* Ni$_{4}$AgIn in F-43m, Pd substitutional on Ag, substitution level 1/4: PBEsol (remark: not the ground state; doubtful) N(E) within ~0.4 eV of E$_{F}$ 1.055 states/eV per atom
* Ag5InSn in C2/c: r2SCAN N(E) within ~0.4 eV of E$_{F}$ 0.250 states/eV per atom
* V$_{13}$Pd$_{3}$ in Amm2, neutral vanadium vacancy (site 4 of 7), 32 atoms/cell: rev-vdW-DF2 N(E) within ~0.4 eV of E$_{F}$ 1.140 states/eV per atom
* Zr5Ge3N in P63/mcm, neutral N vacancy, 36-atom cell: PBEsol N(E) within ~0.4 eV of E$_{F}$ 0.478 states/eV per atom
* CrPt$_{6}$Sb in P4/mmm, neutral Cr vacancy, 32 atoms/cell: MS-PBEl N(E) within ~0.4 eV of E$_{F}$ 0.797 states/eV per atom, degree of spin polarisation around E$_{F}$ 34.81 %, net spin magnetization integrated over the cell 10.37 Bohr magnetons, maximum site-projected spin moment 3.190 Bohr magnetons
* CuInSn in F-43m, Ga substituting for In, 25% Ga: optPBE-vdW (remark: doubtful) N(E) within ~0.4 eV of E$_{F}$ 0.354 states/eV per atom
* Au$_{3}$Zn$_{13}$ in Amm2, neutral Au antisite on the Zn site (site 4 of 7), 32 atoms/cell: HSEsol (remark: doubtful) N(E) within ~0.4 eV of E$_{F}$ 0.227 states/eV per atom
* Ta4NbWP6 in Imm2, neutral vacant P site (VP) (next to 2 Nb, 3 Ta and 1 W), supercell size: 36 atoms: HISS N(E) within ~0.4 eV of E$_{F}$ 0.239 states/eV per atom
* Ca$_{2}$Cu$_{4}$AlGe$_{3}$ in C222: PBEsol N(E) within ~0.4 eV of E$_{F}$ 0.385 states/eV per atom
* Y$_{2}$Pt in Pnma: LDA N(E) within ~0.4 eV of E$_{F}$ 0.944 states/eV per atom
* LaGa$_{6}$Al in P4/mmm: HSE06 N(E) within ~0.4 eV of E$_{F}$ 0.288 states/eV per atom
* TiTa$_{6}$W$_{5}$ in Immm, neutral Ta vacancy (next to 1 Ti and 7 W), 24 atoms/cell: r2SCAN N(E) within ~0.4 eV of E$_{F}$ 0.908 states/eV per atom
* CuInAl in Ima2: LDA N(E) within ~0.4 eV of E$_{F}$ 0.347 states/eV per atom
* NbMn4P2 in P42/mnm: r2SCAN+rVV10 N(E) within ~0.4 eV of E$_{F}$ 0.911 states/eV per atom
* LaScP in I4/mmm, Lu substitutional on Sc, substitution level 1/10: HSE03 N(E) within ~0.4 eV of E$_{F}$ 0.939 states/eV per atom
* Sc$_{5}$Ni in P-1: WC N(E) within ~0.4 eV of E$_{F}$ 1.387 states/eV per atom
* Pt$_{9}$Cu$_{2}$In in P4/mmm, neutral Pt vacancy (site 1 of 4), 24 atoms/cell: r2SCAN N(E) within ~0.4 eV of E$_{F}$ 0.792 states/eV per atom
* InB4N4P in R3m, neutral N-on-P antisite, 40-atom cell: r2SCAN+rVV10 N(E) within ~0.4 eV of E$_{F}$ 0.119 states/eV per atom
* Co$_{2}$In$_{3}$ in P-3m1, Ni substitutional on Co, substitution level 1/12: r2SCAN (remark: doubtful: the cells may differ in a second way, such as a distortion that only some of them made, so their differences needn't come from the stated change) N(E) within ~0.4 eV of E$_{F}$ 0.588 states/eV per atom, degree of spin polarisation around E$_{F}$ -47.09 %, net spin magnetization integrated over the cell 11.44 Bohr magnetons, maximum site-projected spin moment 1.512 Bohr magnetons
* ZrCuSn in P31m, neutral Zr antisite on the Sn site (6-fold site), 27 atoms/cell: r2SCAN N(E) within ~0.4 eV of E$_{F}$ 0.539 states/eV per atom
* VWGeSi$_{3}$ in P4mm: LDA N(E) within ~0.4 eV of E$_{F}$ 0.324 states/eV per atom
* Mn$_{6}$Cu$_{5}$AuGa$_{6}$ in P-62m, intermediate pair configuration: HSEsol N(E) within ~0.4 eV of E$_{F}$ 0.316 states/eV per atom, degree of spin polarisation around E$_{F}$ -49.51 %, net spin magnetization integrated over the cell 45.81 Bohr magnetons, maximum site-projected spin moment 4.060 Bohr magnetons
* MgPb$_{5}$Cu$_{4}$In$_{4}$ in C2/m: BEEF-vdW N(E) within ~0.4 eV of E$_{F}$ 0.389 states/eV per atom
* CaAg6Ga4 in P-6m2, Zn substituting for Ga (10-fold site), 25% Zn: PBEsol+D3(BJ) N(E) within ~0.4 eV of E$_{F}$ 0.356 states/eV per atom
* La3Al4Si6 in P-3m1, neutral Al vacancy (site 1 of 2), 52-atom cell: r2SCAN-L N(E) within ~0.4 eV of E$_{F}$ 0.299 states/eV per atom
* MgYAl in P31m, Ga substitutional on Al (next to 3 Mg and 6 Y), substitution level 1/9: r2SCAN N(E) within ~0.4 eV of E$_{F}$ 0.319 states/eV per atom
* Ta$_{5}$Nb$_{6}$Pd in Immm, neutral Ta vacancy (site 2 of 3), 24 atoms/cell: HSE06 N(E) within ~0.4 eV of E$_{F}$ 0.829 states/eV per atom
* ZrNb$_{3}$C$_{3}$ in R3m: r2SCAN N(E) within ~0.4 eV of E$_{F}$ 0.520 states/eV per atom
* BaNi$_{2}$Sn$_{2}$O$_{7}$ in I4/mmm, neutral O vacancy (3-fold site), 24 atoms/cell: PBEsol (remark: not the ground state) N(E) within ~0.4 eV of E$_{F}$ 0.232 states/eV per atom, degree of spin polarisation around E$_{F}$ -19.80 %, net spin magnetization integrated over the cell 6.706 Bohr magnetons, maximum site-projected spin moment 1.517 Bohr magnetons
* AuCu$_{4}$ in Immm: HISS N(E) within ~0.4 eV of E$_{F}$ 0.211 states/eV per atom
* Ba$_{3}$CaGa$_{3}$ in P6$_{3}$/mmc: rev-vdW-DF2 N(E) within ~0.4 eV of E$_{F}$ 0.609 states/eV per atom
* Mg$_{14}$ZnGa in P-6m2: WC N(E) within ~0.4 eV of E$_{F}$ 0.364 states/eV per atom